Calculated properties

compound  theory  remark  energy of the broken-symmetry singlet relative to the quintet [kJ/mol]
gaseous [Mo(OEt)4]2  ωB97M-V//PBE0-D3(BJ)  a ground state's spin is unsure  17.8
gaseous [MoCl4]2  PBE0-D3(BJ)  a ground state's spin is unsure  2.0